When thoreaulite (SnTa2O6) is calculated with r2SCAN meta-GGA, the average distance from the Ta site to its 6 nearest neighbors is 2.004 Å.

When Ca2LaTaO6 (C2/m, monoclinic) is calculated with r2SCAN meta-GGA, the average distance from the Ta site to its 6 nearest neighbors is 2.000 Å.

We ran r2SCAN meta-GGA on HfNb2TaC4 (P2/m, monoclinic) and found that its average distance from the Ta site to its 6 nearest neighbors is 2.242 Å.

When LuInTa2O8 (Cm, monoclinic) is calculated with r2SCAN meta-GGA, the average distance from the Ta site to its 6 nearest neighbors is 2.013 Å.

We ran rVV10 on Ta4Se3S5 (Cm) and found that its average distance from the Ta site to its 6 nearest neighbors is 2.549 Å.